First-principles data

Crystal & System & Theory & Remark & Result \\
\hline
clean Si(001)-2×1 & band of the antisymmetric Si-H stretch of SiH2 bonded to Ge and Si (mixed with the Si-H stretch of SiH2 bonded to Si; one mode per cell) at the reacting site after the step Si2H6(g) → Si2H5* + H* (at the two atoms of one dimer (bare Si and bare Ge)), 2.4 nm² cell & DFT-PBEsol & not checked against measurements; the product may have lower forms; rough, from few k-points & infrared intensity (per cell, summed over both in-plane directions) 17 km/mol \\
α-cristobalite SiO2(101) with 4.9 single silanols per nm² & band of the umbrella of CH3 bonded to In (2 modes per cell) at the reacting site after the step O-H* + InMe3 → O-InMe2* + CH4, 1.6 nm² cell & DFT-PBEsol & not checked against measurements; the product may have lower forms & infrared intensity (per cell, field normal to the surface) 1.3 km/mol \\